Computed values

Hf2TaCo2 in Immm
functional: r2SCAN
Hf 5d electron count per atom (filled states): 3.0
E_F-referenced center of mass of the occupied Hf 5d partial DOS: -2.24 eV
Ta 5d electron count per atom (filled states): 4.2
E_F-referenced center of mass of the occupied Ta 5d partial DOS: -2.54 eV
Co 3d electron count per atom (filled states): 7.9
E_F-referenced center of mass of the occupied Co 3d partial DOS: -2.19 eV

Mg8Pt2Sn in C2/m
functional: r2SCAN
Pt 5d electron count per atom (filled states): 9.5
E_F-referenced center of mass of the occupied Pt 5d partial DOS: -3.47 eV
Sn 5s electron count per atom (filled states): 1.8
E_F-referenced center of mass of the occupied Sn 5s partial DOS: -7.58 eV
Sn 5p electron count per atom (filled states): 4.4
E_F-referenced center of mass of the occupied Sn 5p partial DOS: -2.60 eV

Ca2Pd3Ga4Ge in P-4m2
functional: r2SCAN
Pd 4d electron count per atom (filled states): 9.3
E_F-referenced center of mass of the occupied Pd 4d partial DOS: -3.48 eV
Ga 4s electron count per atom (filled states): 1.2
E_F-referenced center of mass of the occupied Ga 4s partial DOS: -6.49 eV
Ga 4p electron count per atom (filled states): 2.3
E_F-referenced center of mass of the occupied Ga 4p partial DOS: -3.08 eV

V3SeI3Br4 in P1
functional: r2SCAN+U+rVV10
V 3d electron count per atom (filled states): 3.6
occupied V 3d band center relative to the valence band maximum: -1.89 eV
Se 4p electron count per atom (filled states): 4.6
occupied Se 4p band center relative to the valence band maximum: -1.99 eV
I 5p electron count per atom (filled states): 5.2
occupied I 5p band center relative to the valence band maximum: -2.23 eV

Y2Pt3GaGe4 in P-4m2
functional: r2SCAN
Y 4d electron count per atom (filled states): 2.0
E_F-referenced center of mass of the occupied Y 4d partial DOS: -2.94 eV
Pt 5d electron count per atom (filled states): 9.0
E_F-referenced center of mass of the occupied Pt 5d partial DOS: -4.14 eV
Ga 4s electron count per atom (filled states): 1.0
E_F-referenced center of mass of the occupied Ga 4s partial DOS: -7.79 eV

LaRuBN in P4/nmm
functional: r2SCAN
La 5d electron count per atom (filled states): 1.6
E_F-referenced center of mass of the occupied La 5d partial DOS: -3.29 eV
La 4f electron count per atom (filled states): 0.2
E_F-referenced center of mass of the occupied La 4f partial DOS: -2.46 eV
Ru 4d electron count per atom (filled states): 7.2
E_F-referenced center of mass of the occupied Ru 4d partial DOS: -2.52 eV

KBaBiO4 in I4mm
functional: r2SCAN
K 3p electron count per atom (filled states): 6.0
occupied K 3p band center relative to the valence band maximum: -11.70 eV
Ba 5p electron count per atom (filled states): 5.9
occupied Ba 5p band center relative to the valence band maximum: -10.45 eV
Bi 6s electron count per atom (filled states): 1.0
occupied Bi 6s band center relative to the valence band maximum: -8.37 eV

YFeBC in P4/nmm
functional: r2SCAN
Y 4d electron count per atom (filled states): 1.9
Fe 3d electron count per atom (filled states): 6.7
E_F-referenced center of mass of the occupied Fe 3d partial DOS: -2.43 eV
B 2p electron count per atom (filled states): 2.6
E_F-referenced center of mass of the occupied B 2p partial DOS: -4.18 eV
C 2p electron count per atom (filled states): 3.3